| formula | symmetry | theory | energy width ΔE of the hyperbolic window [eV] | ⟨ε_2^inter⟩ (800–2500 nm) |
|---|---|---|---|---|
| Ca3LaSi8 | P-4m2 | DFT-r2SCAN | 0.00 | 34 |
| Au4GaMgZn2 | R-3m | DFT-r2SCAN | 0.00 | 38 |
| Au6Ca2Sn | P-3m1 | DFT-r2SCAN | 0.00 | 46 |
| La2Cu3Zn4Ga | P-4m2 | DFT-r2SCAN | 0.00 | 49 |